compound, system, method, remark, result
bilayer of H-WSTe (S-W-Te from the bottom) midway between AbA BaB and AbA CbC stacking, "atomic planes listed from the bottom, A/B/C for anions and a/b/c for cations", HSE06-D3(BJ) on r2SCAN+rVV10 geometries, "not checked against measurements; sensitive to the layer spacing, which this method didn't relax", total energy minus that of the AbA BaB stacking sequence 46.76 meV per unit cell
bilayer of H-MoSeTe (Se-Mo-Te from the bottom) on H-MoSeTe (Te-Mo-Se from the bottom) with its upper layer shifted 1/6 of the cell's long diagonal from AbA AcA stacking, "sites lettered from the bottom, anions in capitals, AbA BaB is at 1/3", r2SCAN+rVV10, not checked against measurements, total energy minus that of the AbA BaB stacking sequence 50.30 meV per unit cell; vdW gap d_vdW (atomic plane to atomic plane) 3.544 Å